Calculated properties

Q: What does r2SCAN+U give for VP4O12 (P21, #4)?
A: The volume magnetization μ_0M is 0.047 T.

Q: What does r2SCAN meta-GGA give for Zr2PdCu3In2 (P-4m2)?
A: The real permittivity ε′ at 633 nm is 1.0 and the optical dielectric constant (imaginary part, 633 nm) is 15.